Calculated properties

transition-state theory on HSE06-D3(BJ)//r2SCAN+rVV10 gives butylsilane adsorbed on amorphous SiO2 with 4.1 OH per nm² (1.45 nm² cell) (remark: not checked against measurements; one patch of a glass that a learned potential made; the slab has a lower form) a Arrhenius activation energy of molecular desorption (250 °C) of 0.72 eV, a log10 of the rate constant of molecular desorption in s⁻¹ (150 °C) of 8.7, a log10 of the rate constant of molecular desorption in s⁻¹ (250 °C) of 10.4, a log10 of the rate constant of molecular desorption in s⁻¹ (350 °C) of 11.5 and a log10 of the rate constant of molecular desorption in s⁻¹ (450 °C) of 12.2.